formula  case  functional  remark  energy of removal at the most favourable site found, using surface ligands where any are needed [eV]
ZrN(100) + 4.8 S/nm² (adsorbed on the bare surface)  removal of one surface atom as Zr(g), 0.84 nm² surface cell  r2SCAN+rVV10  not checked against measurements; a rebuilt layer, which a real surface needn't reach; an upper bound  8.59
rearranged form of bare C54-TiSi2(001), after adsorbing 5.1 O per nm²  removal of one surface atom as SiO(g), 1.57 nm² cell  r2SCAN+rVV10  not checked against measurements; a rebuilt layer, which a real surface needn't reach; an upper bound  4.36
GaN(10-10) with one OH on each top Ga and one H on each top N, after 6.1 OH per nm² are replaced by F  removal of one surface atom as GaF3(g), 0.99 nm² surface cell  RPBE//r2SCAN+rVV10  not checked against measurements; an upper bound  5.40
Br-for-H exchanged 4H-SiC(0001) (12.2 per nm²) starting from one H on every top Si  removal of one surface atom as SiBr(g), 0.98 nm² surface cell  r2SCAN+rVV10  not checked against measurements; a rebuilt layer, which a real surface needn't reach; an upper bound; on the hexagonally stacked one of this polytype's two terraces  6.07